Calculated properties

yttrium ruthenium phosphide YRuP (#189) / r2SCAN+SOC / N(E) within ~0.2 eV of E_F 0.274 states/eV per atom
BaIr2O6 (P-31m) / r2SCAN / N(E) within ~0.2 eV of E_F 0.499 states/eV per atom